1. cubic TaON(211) slab in No. 198: r²SCAN (remark: perhaps lowered by a distortion) specific surface energy 1.16 J/m^2
2. KPdPtGe2 in I4mm, (103) surface: r2SCAN+rVV10 specific surface energy 0.79 J/m^2
3. cubic LiIr2Al(100) slab in No. 225: r²SCAN specific surface energy 2.27 J/m^2
4. orthorhombic RuIr(101) slab in No. 51: r²SCAN specific surface energy 3.07 J/m^2
5. rhombohedral CsBa2PtAg4(0001) slab in No. 166, another cut: r²SCAN specific surface energy 0.41 J/m^2
6. epsilon-ZrH2(101) slab in No. 139: r2SCAN+rVV10 specific surface energy 1.59 J/m^2
7. cubic Zr2WTc(210) slab in No. 225: r2SCAN+rVV10 specific surface energy 2.43 J/m^2
8. monoclinic LiAuO2(10-1) slab in No. 12: r2SCAN+rVV10 specific surface energy 0.53 J/m^2
9. cubic Li2AuSn(331) slab in No. 216: r²SCAN specific surface energy 0.74 J/m^2
10. Mg3TeO6 in R-3, (11-20) surface: r²SCAN specific surface energy 1.32 J/m^2
11. tetragonal CaMgSi(001) slab in No. 139: r²SCAN specific surface energy 0.56 J/m^2
12. cubic KRaAs(331) slab in No. 216: r2SCAN+rVV10 (remark: may be polar) specific surface energy 0.45 J/m^2
13. α-Na2MgPb(0001) slab: r²SCAN specific surface energy 0.24 J/m^2
14. half-Heusler TiPtSn(111) slab: r2SCAN+rVV10 specific surface energy 1.86 J/m^2
15. CeAsH in P63/mmc, (10-12) surface: r2SCAN+rVV10 specific surface energy 1.32 J/m^2
16. tetragonal LaIrP(101) slab in No. 109: GGA-PBE specific surface energy 1.13 J/m^2